DFT results

Crystal; Case; Method; Remark; Result
amorphous mixed oxide of indium, gallium and zinc in the atomic proportions 2:1:2; "O atom (neighbours Zn at 1.92 Å (which has 4 O), Zn at 2.00 Å (4 O), In at 2.09 Å (5 O), Zn at 2.50 Å (4 O); 3.13 Å from the defect) at interstitial H (charge -1; as H on metal; nearest metals Zn at 1.6 Å, Ga at 2.9 Å, In at 3.0 Å, Zn at 3.0 Å and In at 3.5 Å)"; r²SCAN ΔSCF; "not checked against measurements; a learned potential made the glass; usually not the lowest form at this charge; without the cell's charged background, about 0.2 eV higher per unit of positive charge"; XPS chemical shift ΔEb of the O 1s level relative to its mean in the defect-free film -0.26 eV
amorphous InZnO_x (In/Zn = 1/5); "O atom (of a hydroxyl; neighbours Zn at 1.99 Å (which has 5 O), Zn at 2.03 Å (4 O), Zn at 2.15 Å (5 O); H at 0.967 Å; 0.97 Å from the defect) at interstitial H (charge +1; as a hydroxyl; nearest metals Zn at 2.2 Å, Zn at 2.3 Å, Zn at 2.5 Å, Zn at 2.8 Å and Zn at 2.9 Å)"; r²SCAN ΔSCF; "a learned potential made the glass; without the cell's charged background, about 0.2 eV higher per unit of positive charge"; XPS chemical shift ΔEb of the O 1s level relative to its mean in the defect-free film 1.65 eV
HfO₂-covered Si(001); "O atom (bonded to 4 Hf at 2.05 to 2.30 Å; 2.5 Å from the defect's centre; 3.4 Å into the amorphous HfO2 from the interface) at an O vacancy (charge +2; 2.7 Å into the amorphous HfO2 from the interface) in a stack"; r²SCAN ΔSCF on HSE06 geometries; "atoms' shifts narrowly missed their lab check; one small model of the interface; includes a wider rearrangement of the stack; atoms move off their sites"; EB(O 1s, with defect) − EB(O 1s, same atom without defect) 0.72 eV
amorphous SiO₂ film on amorphous InGaZnO₄; "O atom (bonded to 1 Si at 1.63 Å and 2 In at 2.19 to 2.44 Å; 3.4 Å from the defect's centre; 1.8 Å into the amorphous InGaZnO4 from the interface) at an O vacancy with added N (charge -1; 1.3 Å into the amorphous InGaZnO4 from the interface) in a stack"; HSE06 ΔSCF; "atoms' shifts narrowly missed their lab check; one small model of the interface"; O 1s core-electron binding energy shift (ΔCEBE), zeroed at the interior average of the amorphous InGaZnO₄ film without the defect -0.72 eV
amorphous HfO2 on amorphous InGaZn4O7; "O atom (bonded to 1 H at 1.02 Å, 1 Ga at 1.84 Å and 1 Hf at 2.15 Å; bonded to the added H; at the interface) at an O vacancy with added 2 H (charge +4; 1.8 Å into the amorphous HfO2 from the interface) in a stack"; r²SCAN ΔSCF on HSE06 geometries; "atoms' shifts narrowly missed their lab check; one small model of the interface; includes a wider rearrangement of the stack; the passivant doesn't stay bonded at the defect"; EB(O 1s, with defect) − EB(O 1s, same atom without defect) 1.88 eV
nitrided SiO2 on Si(001); "O atom (bonded to 2 Si at 1.62 Å with an angle of 131°; 3.5 Å from the defect's centre; 2.0 Å into the amorphous SiO2 from the interface) at a Si dangling bond (backed by three Si) with added Cl (charge 0; 0.4 Å into the Si from the interface) in a stack"; PBEsol ΔSCF on HSE06 geometries; "atoms' shifts narrowly missed their lab check; one small model of the interface"; "EB(O 1s, with defect) − EB(O 1s, same atom without defect) -0.12 eV; contribution of initial-state effects to the oxygen 1s XPS shift compared with the same atom without the defect -0.12 eV; core-hole screening contribution to the O 1s shift with respect to the same atom in the absence of the defect 0.00 eV"
SiO2 on the polar faces of 4H-SiC; "O atom (bonded to 1 Si at 1.61 Å and 1 As at 1.83 Å with an angle of 114°; bonded to the added As; 3.0 Å into the amorphous SiO2 from the interface at the Si face (0001) of 4H-SiC) at a Si dangling bond (backed by three O) with As in place of the Si (charge 0; 4.7 Å into the amorphous SiO2 from the interface at the Si face (0001) of 4H-SiC) in a stack"; r²SCAN ΔSCF on HSE06 geometries; "atoms' shifts narrowly missed their lab check; one small model of the interface"; EB(O 1s, with defect) − EB(O 1s, same atom without defect) -0.58 eV
amorphous mixed oxide of indium, gallium and zinc in the atomic proportions 5:1:6; "O atom (neighbours Zn at 1.91 Å (which has 5 O), Zn at 1.93 Å (5 O), Zn at 1.95 Å (5 O), Ga at 2.08 Å (5 O); 3.65 Å from the defect) at an O vacancy holding one H (charge +1; as H on metal; the missing O was bonded to 2 In and 2 Zn; nearest metals Zn at 2.0 Å, In at 2.1 Å, In at 2.1 Å, Ga at 3.7 Å and Ga at 3.7 Å)"; r²SCAN ΔSCF; "not checked against measurements; a learned potential made the glass; includes a lasting rearrangement of the glass; without the cell's charged background, about 0.2 eV higher per unit of positive charge"; XPS chemical shift ΔEb of the O 1s level relative to its mean in the defect-free film -0.36 eV